First-principles data

Ta6W5Bi2 (I4/mmm) / r²SCAN / net magnetic moment μ: 0.00 μB per atom
Ti6AgAu (Pm-3) / r²SCAN / net magnetic moment μ: 0.00 μB per atom
NaCoNiAl$_3$Si (P4/nmm) / r²SCAN / net magnetic moment μ: 0.00 μB per atom
SrGeO3 (P-1) / HSEsol / net magnetic moment μ: 0.00 μB per atom
NaCd3O4 (Cmmm) / r²SCAN / net magnetic moment μ: 0.12 μB per atom
La$_2$BC (C2/m) / r²SCAN / net magnetic moment μ: 0.00 μB per atom
zinc oxide (ZnO) (I4/m) / HSE / net magnetic moment μ: 0.00 μB per atom; vs lab value: ZnO (P63mc): saturation moment per atom = 0.0045 μB (298 K, defect-induced magnetism, 480 nm thick film, maximum versus thickness; bulk is diamagnetic, SQUID magnetometry)
Sn$_6$SiO$_8$ (F$\bar{4}$3m) / HSE / net magnetic moment μ: 0.00 μB per atom
Ni3Ge2 (R-3m) / r²SCAN / net magnetic moment μ: 0.00 μB per atom
Mn9Pt2B8 (Immm) / r²SCAN / net magnetic moment μ: 0.35 μB per atom
copper tungsten oxide (Cu$_2$WO$_4$) (C2/c) / r2SCAN+U+rVV10 / net magnetic moment μ: 0.00 μB per atom
aluminum chromium telluride (AlCr$_4$Te$_4$) (I4/m) / r²SCAN / net magnetic moment μ: 0.00 μB per atom
Mg$_2$Be$_3$(PO$_4$)$_3$(OH) (Ccc2) / r²SCAN / net magnetic moment μ: 0.00 μB per atom
CrGe2 (I4/mcm) / r²SCAN / net magnetic moment μ: 0.00 μB per atom
Sr$_2$InSb$_2$F (P4$_2$/mcm) / r2SCAN+rVV10 / net magnetic moment μ: 0.00 μB per atom
Na$_2$Ta$_3$Ru$_8$In$_2$Sn$_5$ (P4/mmm) / r2SCAN+rVV10 / net magnetic moment μ: 0.00 μB per atom